DFT results

crystal  space group  system  method  remark  nearest-neighbour distance dNN of Mn (neighbour: O), charge +3 [angstrom]  off-center displacement of Mn (charge state +3) [angstrom]  nearest-neighbour distance dNN of Mn (neighbour: O), charge +2 [angstrom]  off-center displacement of Mn (charge state +2) [angstrom]  nearest-neighbour distance dNN of Mn (neighbour: O), charge +1 [angstrom]  off-center displacement of Mn (charge state +1) [angstrom]
ceria (CeO2)  Fm-3m  Mn on Ce's site  hybrid DFT (HSE06)  -  1.59  0.00  1.70  0.58  1.71  0.00
ferroelectric lithium niobate  No. 161  Mn-for-Li substitution (Mn_Li)  DFT (r2SCAN)  this charge state isn't settled  1.90  0.20  1.93  0.13  2.05  0.03